r2SCAN+rVV10 predicts that the band of the O-H stretch of OH bonded to Hf (the highest in wavenumber of 3 such; one mode per cell) at the reacting site before the step Hf-O-H* + SiMe3(NMe2) → Hf-O-SiMe3* + HNMe2 (earlier: HfCl4 binds at O-H and loses Cl as HCl, then H2O replaces the grafted group's Cl with OH, releasing HCl (three times)) on hydroxylated α-cristobalite SiO₂(101) (single silanols, 4.9 OH/nm²) (in-plane cell area of 1.6 nm²) has a mean length of the stretching bonds of 0.954 Å and a Cartesian force constant between the bond's two atoms (along the bond) of 53.3 eV/Å².

rev-vdW-DF2 predicts that the band of the O-H stretch of hydrogen-bonded OH bonded to two Hf (the higher in wavenumber of 2 such; one mode per cell) at the reacting site after the step O-H* + MoOCl4 → O-MoOCl3* + HCl on hydroxylated monoclinic HfO2(-111), with 2.3 terminal OH and 2.3 bridging OH per nm² (1.3 nm² cell) (remark: other bonds also changed, which the equation doesn't show; the product may have lower forms) has a mean length of the stretching bonds of 0.996 Å.